Calculated properties

Compound & Space group & System & Theory & net spin magnetic moment per cell [μB] & Maximum site-projected spin moment [μB] \\
\hline
MgVO2 & I41/amd & Sr substituting for Mg, 1 in 8 & LAK & 0.001 & 2.554 \\
tetragonal ZrSiO$_4$ & I4$_1$/amd, #141 & Na dopant on a Si site, 1-in-6 replacement & r²SCAN+D3(BJ)-ATM & 3 & 0.873 \\